Crystal & Space group & System & Functional & Result & expt. \\
\hline
SnMgF$_6$ & R$\bar{3}$ & - & r2SCAN+rVV10 & minimum eigenvalue of the hole effective-mass tensor 9.16 m₀; maximum eigenvalue of the hole effective-mass tensor 10.91 m₀; magnitude of the exchange splitting of the valence band edge 0.00 eV; VB1–VB2 splitting at the VBM 0.09 eV & - \\
TiSrF$_6$ & P4$_2$/mcm & - & r2SCAN & magnetization M 0.0 μ_B/atom & - \\
Zn$_5$Ni$_2$La & Immm & - & r2SCAN & compression modulus 86 GPa & - \\
BaTa2O6 & P63/mcm & - & r2SCAN & static dielectric constant ε$_0$ 14 & BaTa2O6 (phase not stated): static permittivity 22 (film) \\
Au$_8$Sc$_7$LaGe$_8$ & P3m1 & - & r2SCAN & E$_{form}$ -0.8 eV per atom & - \\
Pd$_2$La$_3$ & C2/m & - & r2SCAN & largest site-resolved magnetic moment 0.12 μ_B; spontaneous magnetization 0.04 T; abs(P(E$_F$)) 1 %; magnetic energy difference ΔE = E$_{other}$ − E$_{FM}$ (lowest-energy other order) 16 meV per magnetic atom & - \\
Ag2Au3Sc5O10 & C2/m & - & r2SCAN & theoretical energy gap 2.2 eV & - \\
johachidolite (AlCaB$_3$O$_7$) & - & - & DD-r2SCANH & theoretical energy gap 9.1 eV & - \\
FeMn$_3$Si$_4$ & R3 & - & r2SCAN & compression modulus 190 GPa & - \\
cubic BAs & F$\bar{4}$3m & (110) surface & r2SCAN+rVV10 & valence band maximum below the vacuum level 5.3 eV & - \\
Cs4TaAsS3 & P1 & - & HSE06+D3 & magnetization M 0.0 μ_B/atom & - \\
Mg$_3$Ge$_2$Te$_2$ & P$\bar{3}$m1 & - & r2SCAN+rVV10 & E$_{form}$ -0.5 eV per atom & - \\
PdNi$_3$La$_2$Sb$_4$ & Pccm & neutral Ni vacancy, Ni-rich & r2SCAN & formation enthalpy 0.3 eV & - \\
Zn$_2$NF & I$\bar{4}$2d & - & r2SCAN+rVV10 & magnetization M 0.0 μ_B/atom & - \\
HgPbK$_2$S$_4$ & I$\bar{4}$2m & compare: mixture & LDA against the same mixture relaxed again & formation energy with respect to competing phases (LDA) 90 meV/atom & - \\
Na$_4$Li$_2$O$_{10}$S$_2$ & I4/mmm & - & derived from HSE06, and from the study of self-trapping (r2SCAN, with the carrier's self-interaction removed) & theoretical bandgap minus the depth of the self-trapped hole (STH) level 1.90 eV & - \\
sapphire (Al$_2$O$_3$) & - & - & PBE0 & theoretical energy gap 8.9 eV & band gap 8.75 eV (α, corundum) \\
rocksalt ScAs & - & (100) surface & RPBE & adsorption energy of atomic nitrogen at the GGA-RPBE level 1.35 eV & - \\
Li3Nb2VO6 & Cmcm & (310) surface & r2SCAN & γ$_{surf}$ 1.8 J/m2 & - \\
Ni$_3$Co$_2$P$_3$ & Pbam & - & r2SCAN & compression modulus 190 GPa & - \\
SnHgAg$_2$Te$_2$S$_2$ & C2 & (100) surface & r2SCAN+rVV10 & γ$_{surf}$ 0.3 J/m2 & - \\
LaY$_2$O$_4$HSe & R$\bar{3}$m & - & G0W0 from r2SCAN & theoretical electronic energy gap E$_g$ in the G0W0 approximation 4.27 eV & - \\
HgCd3S4 & P-43m & - & r2SCAN+rVV10 & E$_{form}$ -0.6 eV per atom & - \\
chalcopyrite InCuTe$_2$ & - & - & r2SCAN+rVV10 & density 6.04 g/cm^3; E$_{hull}$ (compound itself excluded from the hull) -27 meV/atom; energy of cohesion 3.28 eV per atom & density 6 g/cm³ (chalcopyrite), cohesive energy 2.78 eV per atom (mass spectrometry) \\